Calculated properties

When MgGaAl2ZrN5 [R3m] is calculated with r2SCAN, the E_f is -1.35 eV atom⁻¹.

In the lab, Ti3O5 (β) shows a formation enthalpy of -585 kcal/mol (298 K). We ran r2SCAN+U on the titanium oxide Ti₃O₅ [P-1] and found that its E_f is -3.23 eV atom⁻¹.